Simulation summary

RPBE predicts that Cu self-diffusion along a Σ5 (210)[001] symmetric tilt GB in face-centered cubic Cu (remark: the same calculation in r2SCAN missed its lab check) has an activation energy including any defect formation (along [001]) of 0.61 eV, an activation energy including any defect formation (along [1-20]) of 0.64 eV and an activation energy in the easiest direction minus the bulk's of -1.08 eV. harmonic transition-state theory on rev-vdW-DF2 predicts that the elementary step SiHI3* + * → SiI3* + H* on tetragonal MoSi2(112) with Si termination (remark: this method missed its lab check on barriers; a pose with a barely broken bond is lower; further bonds break past the saddle) has a log10 of the forward rate constant in s⁻¹ (200 °C) of 11.9, a log10 of the forward rate constant in s⁻¹ (300 °C) of 12.1 and a log10 of the forward rate constant in s⁻¹ (400 °C) of 12.3. PBEsol gives the band of the bend of OH bonded to Si (mixed with the motion of the slab's own bonds; Si-O stretch of OH bonded to Si; the 3rd highest in wavenumber of 4 such; one mode per cell) at the reacting site before the step O-H* + Hf(NEtMe)4 → O-Hf(NEtMe)3* + HNEtMe on a-SiO2 surface at a coverage of 4.1 OH/nm² (in-plane cell area of 1.5 nm²) (remark: such values missed their lab check in r2SCAN+rVV10; one small patch, and a learned potential made the glass; less sure, as it couples to atoms that were held) a harmonic wavenumber of 853 cm-1. RPBE//rev-vdW-DF2 predicts that ScI3/ScSi(010) (Sc/Si-terminated, axis convention c < a < b) (remark: the same calculation in rev-vdW-DF2 missed its lab check on binding energies) has a harmonic free energy of adsorption at 10 Pa (200 °C) of -1.48 eV, a harmonic free energy of adsorption at 10 Pa (300 °C) of -1.20 eV and a harmonic free energy of adsorption at 10 Pa (400 °C) of -0.92 eV. r²SCAN+rVV10 predicts that AlN (10-10) surface, bare before adsorption, with 6.5 × 10¹⁴ Cl atoms/cm² adsorbed (surface area of 0.93 nm² per cell) (remark: a rebuilt layer, which a real surface needn't reach) has a number of broken back bonds in the cell of 6. r²SCAN ΔSCF on r²SCAN+rVV10 geometries gives an Al atom (in C2H6Al; bonded to 2 C, and to 2 O of the surface) of the adsorbed product of the step O-H* + AlMe3 → O-AlMe2* + CH4 on a-InGaZnO4 with OH coverage of 6.9 nm⁻² (surface coverage 0.86 nm⁻²) (remark: its lab check passed, but had no case like this; one small patch, and a learned potential made the glass; the surface is metastable, as it has a lower form; its calibration, in a metal, may not carry over; the product may have lower forms) a core-level Al 2p3/2 binding energy (from the vacuum level of the adsorbate-free surface, calibrated to one measured line) of 77.50 eV. RPBE ΔSCF on r²SCAN+rVV10 geometries predicts that a C atom (bonded to 2 H, C and Ru; one of 2 alike) of intact adsorbed tricarbonyl(2,3-dimethylbutadiene)ruthenium on bare Mo(110) (coverage 0.89 per nm²) (remark: not checked against measurements; at best metastable, as a reacted form is lower) has a core-level C 1s binding-energy shift (relative to C bonded to 2 H, C and Ru in gaseous Ru(dmbd)(CO)3, after adding the adsorbate-free surface's work function) of -1.57 eV. r²SCAN-D4/SMD//B3LYP-D4 predicts that silicon-germanium bond oxidation by an aqueous etchant of H2O2 plus HF in the Si(GeH3)(OH)2-GeH3 cluster used to model SiGe (3 extra explicit H2O, preassociated etchant at 1 mol/L, multistep oxidation) (remark: this method missed its lab check; ωB97M-V's barriers for Ge and SiGe are far above those from measured etch rates) has a Gibbs energy barrier at 25 °C (largest rise from the reactants or any minimum reached first) of 68.0 kJ/mol and a log10 of the Eyring rate per bond in s⁻¹ (25 °C, 1 mol/L of preassociated etchant) of 0.9.